At the GGA-PBEsol level, IrRh in P-3m1, no. 164 shows a DOS within ~0.2 eV of E$_F$ of 1.427 states/eV per atom. According to GGA-PBEsol, Au$_3$PS$_4$ in Pmn2$_1$, no. 31 has a formation energy of 0.00 eV per atom. At the PET-OMat-S (machine-learned potential) level, YB3O6 in Ibam (-2.4% biaxial strain in the (100) plane) shows a mean atomic volume of 9.7 Å3/atom. According to GGA-PBEsol, cubic CdO2 in Pa-3 has a low-frequency dielectric constant of 9.8.